Li5Cu3 in P4/mmm
functional: GGA-PBEsol
remark: doubtful: two programs disagree under PBEsol
volume: 13.6 Å3/atom

tetragonal Co8SiGe in P4/m
functional: GGA-PBEsol
enthalpy of formation: -0.17 eV atom⁻¹

orthorhombic Sr2Ca2AsS2Cl in Imm2
functional: PET-MAD-S 1.6 (machine-learned potential)
Hill-averaged shear modulus G_H: 32.08 GPa
isotropic Young's modulus in the Voigt–Reuss–Hill (VRH) scheme: 78.29 GPa
Poisson's ratio from the Hill-averaged bulk and shear moduli: 0.220
isotropic aggregate V_P: 5.176 km s⁻¹
v_t (polycrystal): 3.100 km s⁻¹
Debye temperature from elastic constants: 341.5 K

tetragonal Ba4SbAs in P4/mmm, lattice parameters set to Sr4SbAs values
functional: GGA-PBEsol
computed VBM–CBM gap: 0.00 eV

orthorhombic CsLi2Bi in Pmmn
functional: GGA-PBEsol
enthalpy of formation: -0.52 eV atom⁻¹

trigonal RuNi in P-3m1
functional: r²SCAN
ρ_ph(300 K) in the ab plane: 13.62 μΩ cm
ρ_ph(300 K) along c: 12.32 μΩ cm
electron-phonon mass enhancement parameter λ: 0.415
300 K electron mean free path: 4.771 nm

Au6CdAg in Cmmm
functional: GGA-PBEsol
near-Fermi-level density of states (DOS, window half-width ≈ 0.2 eV): 0.277 states/eV per atom

orthorhombic Sc3Ir2Cu in Cmmm
functional: r2SCAN-L
remark: doubtful: it includes the strain energy of another functional's geometry
enthalpy of formation: -0.84 eV atom⁻¹